reduced-density amorphous InGaZnO4 (ρ = 5.24 g cm⁻³), Zn atom (bonded to 3 O; 3.05 Å from the defect) at an O vacancy (charge +2; the missing O was bonded to 1 Ga and 2 Zn; nearest metals Zn at 2.1 Å, Zn at 3.1 Å, Zn at 3.3 Å, Zn at 3.4 Å and In at 3.4 Å)
functional: r2SCAN
remark: not checked against measurements; a learned potential made the glass; includes a lasting rearrangement of the glass; without the cell's charged background, about 0.2 eV higher per unit of positive charge; with the core hole its sign may differ
initial-state Zn 1s core-level shift (CLS) from the mean Zn binding energy in the defect-free film: 1.41 eV
Zn 1s binding energy shift in the initial-state approximation, relative to the same atom without the defect: 0.76 eV